Task: estimate the PBEsol result for Ni<sub>5</sub>Mn<sub>2</sub>Ge [Pbam].
Answer: mean density of states in a window of roughly ±0.4 eV centred on E<sub>F</sub> 0.604 states/eV per atom, spin polarisation near the Fermi level -15.65 % and largest atomic spin magnetic moment 3.318 μB

Task: estimate the SevenNet-l3i5 (machine-learned potential) result for a neutral Cs self-interstitial in Mg<sub>4</sub>CsAs<sub>3</sub> [P4/mmm] (vs. pure elements, 32 atoms/cell).
Answer: energy of formation 1.1 eV

Q: What does HSE06 give for PbCd<sub>5</sub>S<sub>6</sub> [C2/m]?
A: The G<sub>VRH</sub> is 32.98 GPa, the Young's modulus (Voigt–Reuss–Hill average) is 86.09 GPa, the energy of mixing ΔE<sub>mix</sub> (reference states: PbS and CdS, both in space group Fm-3m) is 4.667 meV atom⁻¹, the polycrystalline Poisson's ratio ν (Hill average) is 0.305, the aggregate compressional wave velocity V<sub>P</sub> is 4.335 km/s and the isotropic aggregate V<sub>S</sub> is 2.296 km/s.

Task: estimate the r2SCAN result for a (11-20) slab of Ir<sub>2</sub>YO<sub>6</sub> (film thickness ~10 Å, plane indexed on the ordered lattice) (remark: not the ground state; doubtful).
Answer: ionisation energy 5.6 eV

Task: estimate the MEAM (force field) result for NiCo<sub>2</sub> [I4<sub>1</sub>/amd].
Answer: G<sub>VRH</sub> 95.64 GPa, Young's modulus (Voigt–Reuss–Hill average) 248.7 GPa, single-crystal elastic constant C11 302.8 GPa, single-crystal elastic constant C12 164.2 GPa, single-crystal elastic constant C13 157.9 GPa and single-crystal elastic constant C33 299.5 GPa

Task: estimate the OFR2 result for a neutral Au vacancy in Au<sub>2</sub>Cr [I4/mmm] (periodic cell with 24 atoms).
Answer: mean density of states in a window of roughly ±0.4 eV centred on E<sub>F</sub> 0.643 states/eV per atom, net spin magnetic moment per cell 0.067 μB and largest atomic spin magnetic moment 3.713 μB

Q: What does PBEsol give for a (010) slab of CrAgSrTe<sub>3</sub> [P2<sub>1</sub>/m] (thickness t = 4.2 Å)?
A: The net magnetic moment μ is 0.5 μB per atom.

Task: estimate the PBEsol result for a (100) slab of MoTa<sub>5</sub> [C2/m] (thickness t = 14.7 Å).
Answer: mean density of states in a window of roughly ±0.2 eV centred on E<sub>F</sub> 0.901 states/eV per atom

Task: estimate the r2SCAN result for orthorhombic lanthanum tantalate.
Answer: enthalpy of formation -3.6 eV per atom

Q: What does PBEsol+SOC give for Zn<sub>2</sub>AuEuGe [Fmm2]?
A: The net magnetic moment μ is 1.3 μB per atom.

Task: estimate the HSE06 result for In replacing Ti in a sheet of PtTiSe<sub>4</sub> (1 in every 6 substituted).
Answer: calculated width of the largest electronic gap close to E<sub>F</sub> 1.019 eV and calculated ε(lowest unoccupied) − ε(highest occupied) 0.000 eV

Task: estimate the r²SCAN+rVV10 result for CoLi<sub>2</sub>GeS<sub>4</sub> [Pc].
Answer: calculated width of the largest electronic gap close to E<sub>F</sub> 1.371 eV and calculated ε(lowest unoccupied) − ε(highest occupied) 1.371 eV